Simulation summary

Ta(CH₃)₂NCl₂ adsorbed on the nitrogen-terminated (101̄1) face of epsilon-phase TaN by rev-vdW-DF2 (remark: this method missed its lab check; some starts fell apart, so it may be short-lived) -> formation energy (against Ta(s), CH4(g), HCl(g), NH3(g) and H2(g)) -4.48 eV
amorphous SiO2 with 4.1 OH per nm², N atom (in C3H10N, which has no bond to the surface; bonded to 2 H and 2 C; donating 2 H bonds to O) of reacted HNEtMe (turned into C3H10N (with H from the slab, with no bond to the surface)), coverage 0.69 per nm² by r²SCAN on r²SCAN+rVV10 geometries (remark: one small patch, and a learned potential made the glass; the surface is metastable, as it has a lower form; other products may be lower) -> Bader charge of N (ground state) -1.20 e, Bader charge of N (with the core hole, counting its charge) -1.20 e, adsorbate's gain of Bader electrons with the core hole (which overstates the charge transfer) 0.13